Calculated properties

a mean-field microkinetic model on optB88-vdW//rev-vdW-DF2 (worse than guessing on published processes) gives thermal ALD of NiSi with a NiCl₂ half-cycle followed by a SiH₃N(CH₃)₂ half-cycle on Ni/Si-terminated NiSi(010), axis setting b < a < c (doses: 10 Pa for 2 s then 100 Pa for 10 s, with 5 s purges) (remark: this model missed its lab check; growth may be false or begin too cold, as the functionals may put it too far downhill; growth from the precursor alone may be false; some by-products' volatility is assumed; saturation is unsure, as dense layers rebuild the surface; unlimited, CVD-like growth from an endless supply of gas, off the film's composition, with solid C favoured; the amount may depend on the film's assumed reach) a net Ni GPC at 300 °C of 32 atoms/nm², a net Si GPC at 300 °C of 63 atoms/nm², a net Ni GPC at 400 °C of 42 atoms/nm² and a net Si GPC at 400 °C of 84 atoms/nm².
a mean-field microkinetic model on RPBE//rev-vdW-DF2 (worse than guessing on published processes) predicts that thermal Ni ALD on Ni(111) with Cp2Ni dosed before O₂ (doses: 10 Pa for 2 s then 100 Pa for 10 s, with 5 s purges) (remark: this model missed its lab check; the growth of metal is probably false, as such processes give oxides; the model has no sink for the precursor's carbon, so any that stays limits growth; saturation is unsure, as dense layers rebuild the surface; no growth of Ni, with solid NiO favoured; that may be false, as this functional puts deposition too far uphill) has a net Ni GPC at 100 °C of 0.00 atoms/nm² and a net Ni GPC at 200 °C of 0.00 atoms/nm².